{"compound": "Sb₄O₂S₂TeSe", "space_group": "Cm", "method": "rVV10", "remark": "without LO-TO splitting", "maximum zone-center phonon frequency (no LO-TO splitting) [cm^-1]": 540}
{"compound": "bismuth oxysulphide (Bi₂O₂S)", "space_group": "P-3m1", "system": "biaxially strained by +2% in the (0001) plane", "method": "GGA-PBEsol", "remark": "without LO-TO splitting", "maximum zone-center phonon frequency (no LO-TO splitting) [cm^-1]": 382}